According to hybrid DFT (HSE06), Hf on Al's site next to Si on Al's site in wurtzite AlN (P63mc) (charge -1, spin 1/2, about Cs symmetry, nucleus: N with 1 Si at 1.87 Å and 3 Al at 1.90 to 1.92 Å, 3.95 Å from the atom with the most spin, mean of 2 alike) has a principal component of A(¹⁴N) with the smallest absolute value of 10.9 MHz, a ¹⁴N HFC principal value Aii (second largest in magnitude) of 11.1 MHz, a largest-magnitude principal component of the nitrogen-14 hyperfine interaction of 14.3 MHz and a core-polarization correction to the ¹⁴N Fermi-contact hyperfine coupling of -0.69 MHz.